Simulation summary

Calculations on Sr2NH (space group R-3m) with G0W0 from r2SCAN (with r2SCAN's spin-orbit coupling added) yield a calculated spin-orbit-corrected G0W0 minimum direct gap of 2.98 eV and a calculated difference between the direct and fundamental band gaps (G0W0+SOC) of 0.00 eV. With G0W0 from r2SCAN (without spin-orbit coupling, for such light atoms), we obtain for K2F3 (space group I4/mmm) a calculated spin-orbit-corrected G0W0 minimum direct gap of 5.39 eV and a calculated difference between the direct and fundamental band gaps (G0W0+SOC) of 0.02 eV. With G0W0 from r2SCAN (with r2SCAN's spin-orbit coupling added), we obtain for ordered CsI2.5Br0.5 (space group R3m) a calculated spin-orbit-corrected G0W0 minimum direct gap of 3.58 eV and a calculated difference between the direct and fundamental band gaps (G0W0+SOC) of 0.30 eV. With G0W0 from r2SCAN (with r2SCAN's spin-orbit coupling added), we obtain for caesium dichloroiodide (space group R-3m) a calculated spin-orbit-corrected G0W0 minimum direct gap of 4.91 eV and a calculated difference between the direct and fundamental band gaps (G0W0+SOC) of 0.26 eV. With G0W0 from r2SCAN (with r2SCAN's spin-orbit coupling added), we obtain for PbY2Te4 (space group P2/m) a calculated spin-orbit-corrected G0W0 minimum direct gap of 1.84 eV and a calculated difference between the direct and fundamental band gaps (G0W0+SOC) of 0.10 eV. With G0W0 from r2SCAN (with r2SCAN's spin-orbit coupling added), we obtain for K2BiH (space group Pnma) a calculated spin-orbit-corrected G0W0 minimum direct gap of 1.53 eV and a calculated difference between the direct and fundamental band gaps (G0W0+SOC) of 0.00 eV. Calculations on ε-vanadium oxyphosphate (space group Cc) with G0W0 from r2SCAN yield a calculated spin-orbit-corrected G0W0 minimum direct gap of 3.76 eV and a calculated difference between the direct and fundamental band gaps (G0W0+SOC) of 0.03 eV. Calculations on K2InAlTe4 (space group I-42m) with G0W0 from r2SCAN (with r2SCAN's spin-orbit coupling added) yield a calculated spin-orbit-corrected G0W0 minimum direct gap of 2.76 eV and a calculated difference between the direct and fundamental band gaps (G0W0+SOC) of 0.29 eV. Calculations on AgSbP2Se6 (space group R-3) with G0W0 from r2SCAN (with r2SCAN's spin-orbit coupling added) yield a calculated spin-orbit-corrected G0W0 minimum direct gap of 2.01 eV and a calculated difference between the direct and fundamental band gaps (G0W0+SOC) of 0.03 eV. With G0W0 from r2SCAN (with r2SCAN's spin-orbit coupling added), we obtain for potassium tritelluride (space group Pnma) a calculated spin-orbit-corrected G0W0 minimum direct gap of 2.08 eV. With G0W0 from r2SCAN (with r2SCAN's spin-orbit coupling added), we obtain for SnICl (space group P21/m) a calculated spin-orbit-corrected G0W0 minimum direct gap of 3.59 eV and a calculated difference between the direct and fundamental band gaps (G0W0+SOC) of 0.05 eV. With G0W0 from r2SCAN (with r2SCAN's spin-orbit coupling added), we obtain for BaPb2S3 (space group Cmcm) a calculated spin-orbit-corrected G0W0 minimum direct gap of 1.44 eV and a calculated difference between the direct and fundamental band gaps (G0W0+SOC) of 0.00 eV. Calculations on RaBaNH (space group R-3m) with G0W0 from r2SCAN (with r2SCAN's spin-orbit coupling added) yield a calculated spin-orbit-corrected G0W0 minimum direct gap of 2.22 eV and a calculated difference between the direct and fundamental band gaps (G0W0+SOC) of 0.05 eV. Calculations on α-sodium trioxovanadate(V) with G0W0 from r2SCAN yield a calculated spin-orbit-corrected G0W0 minimum direct gap of 5.86 eV and a calculated difference between the direct and fundamental band gaps (G0W0+SOC) of 0.03 eV. Calculations on molybdenum dibromide dioxide (space group Cc) with G0W0 from r2SCAN (with r2SCAN's spin-orbit coupling added) yield a calculated spin-orbit-corrected G0W0 minimum direct gap of 2.72 eV and a calculated difference between the direct and fundamental band gaps (G0W0+SOC) of 0.02 eV. Calculations on LiSbSe2 (space group P-3m1) with G0W0 from r2SCAN (with r2SCAN's spin-orbit coupling added) yield a calculated spin-orbit-corrected G0W0 minimum direct gap of 1.09 eV and a calculated difference between the direct and fundamental band gaps (G0W0+SOC) of 0.02 eV. Calculations on Na6CdO4 (space group P6_3mc) with G0W0 from r2SCAN (with r2SCAN's spin-orbit coupling added) yield a calculated spin-orbit-corrected G0W0 minimum direct gap of 3.54 eV and a calculated difference between the direct and fundamental band gaps (G0W0+SOC) of 0.00 eV. Calculations on ZnBe3I4Br4 (space group C2) with G0W0 from r2SCAN (with r2SCAN's spin-orbit coupling added) yield a calculated spin-orbit-corrected G0W0 minimum direct gap of 5.87 eV and a calculated difference between the direct and fundamental band gaps (G0W0+SOC) of 0.25 eV. With G0W0 from r2SCAN, we obtain for vanadium(V) oxide (space group Pmc2_1) a calculated spin-orbit-corrected G0W0 minimum direct gap of 3.46 eV and a calculated difference between the direct and fundamental band gaps (G0W0+SOC) of 0.34 eV. Calculations on Cd3PI3 (space group Pm) with G0W0 from r2SCAN (with r2SCAN's spin-orbit coupling added) yield a calculated spin-orbit-corrected G0W0 minimum direct gap of 2.49 eV and a calculated difference between the direct and fundamental band gaps (G0W0+SOC) of 0.00 eV. With G0W0 from r2SCAN (with r2SCAN's spin-orbit coupling added), we obtain for K2Na3IO6 (space group C2/m) a calculated spin-orbit-corrected G0W0 minimum direct gap of 5.51 eV and a calculated difference between the direct and fundamental band gaps (G0W0+SOC) of 0.24 eV. With G0W0 from r2SCAN (with r2SCAN's spin-orbit coupling added), we obtain for Rb4Ta3SbO12 (space group C2) a calculated spin-orbit-corrected G0W0 minimum direct gap of 5.85 eV and a calculated difference between the direct and fundamental band gaps (G0W0+SOC) of 0.00 eV. Calculations on GeB2O3(OH)2 (space group Cm) with G0W0 from r2SCAN (with r2SCAN's spin-orbit coupling added) yield a calculated spin-orbit-corrected G0W0 minimum direct gap of 7.41 eV and a calculated difference between the direct and fundamental band gaps (G0W0+SOC) of 0.10 eV. With G0W0 from r2SCAN (with r2SCAN's spin-orbit coupling added), we obtain for InSiTe3 (space group P-31m) a calculated spin-orbit-corrected G0W0 minimum direct gap of 1.32 eV and a calculated difference between the direct and fundamental band gaps (G0W0+SOC) of 0.38 eV.